First-principles data

Pa2Os3Si (protactinium osmium silicide) (space group R-3m, rhombohedral) by DFT (r2SCAN) → mean interband ε2 from 800 to 2500 nm 61
Au6ZnSb (gold zinc antimonide) (space group C2/m, monoclinic) by DFT (r2SCAN) → mean interband ε2 from 800 to 2500 nm 55
Sr5Ga5Si (space group P-6m2) by DFT (r2SCAN) → mean interband ε2 from 800 to 2500 nm 22
intermetallic Cr5Os (space group P4/mmm, tetragonal) by DFT (r2SCAN) → mean interband ε2 from 800 to 2500 nm 26
Sr2Pt6SiAs (space group R-3m, rhombohedral) by DFT (r2SCAN) → mean interband ε2 from 800 to 2500 nm 27
Ba3Mg2 (space group P-3m1) by DFT (r2SCAN) → mean interband ε2 from 800 to 2500 nm 21
intermetallic Mn2Ni (space group I4_1/amd, tetragonal) by DFT (r2SCAN) → mean interband ε2 from 800 to 2500 nm 30
TiVCAs (space group P-3m1) by DFT (r2SCAN) → mean interband ε2 from 800 to 2500 nm 46
Pa3Ni4Si4 (space group Immm) by DFT (r2SCAN) → mean interband ε2 from 800 to 2500 nm 34
intermetallic UIrGa5 (space group P4/mmm, tetragonal) by DFT (r2SCAN) → mean interband ε2 from 800 to 2500 nm 38
intermetallic Ag5Au6 (space group C2/m, monoclinic) by DFT (r2SCAN) → mean interband ε2 from 800 to 2500 nm 33
intermetallic NbRhPd2 (space group I4/mmm, tetragonal) by DFT (r2SCAN) → mean interband ε2 from 800 to 2500 nm 37
TiNbInC (titanium niobium indium carbide) (space group P-6m2, hexagonal) by DFT (r2SCAN) → mean interband ε2 from 800 to 2500 nm 34
intermetallic YTiRu2 (space group P4/mmm, tetragonal) by DFT (r2SCAN) → mean interband ε2 from 800 to 2500 nm 18
YSc2Cu9 (space group R-3m) by DFT (r2SCAN) → mean interband ε2 from 800 to 2500 nm 45
Y4PtPTe2 (space group P2/m) by r2SCAN+rVV10 → mean interband ε2 from 800 to 2500 nm 14
Ni2IrSi (nickel iridium silicide) (space group Fmmm, orthorhombic) by DFT (r2SCAN) → mean interband ε2 from 800 to 2500 nm 44
La2PtZn4Ge3 (space group P-4m2) by DFT (r2SCAN) → mean interband ε2 from 800 to 2500 nm 26
Ba3InGaGe2 (barium indium gallium germanide) (space group Imm2, orthorhombic) by DFT (r2SCAN) → mean interband ε2 from 800 to 2500 nm 11
CuAgZn6 (space group P-6m2) by DFT (r2SCAN) → mean interband ε2 from 800 to 2500 nm 6.2
Sc4RuTe (scandium ruthenium telluride) (space group P2_1/m, monoclinic) by DFT (r2SCAN) → mean interband ε2 from 800 to 2500 nm 32
ZrNb2Ru3 (space group Cmmm) by DFT (r2SCAN) → mean interband ε2 from 800 to 2500 nm 37
intermetallic CrMn2Ni9 (space group P4/mmm, tetragonal) by DFT (r2SCAN) → mean interband ε2 from 800 to 2500 nm 46
intermetallic Ni4Pd5 (space group I4/mmm, tetragonal) by DFT (r2SCAN) → mean interband ε2 from 800 to 2500 nm 56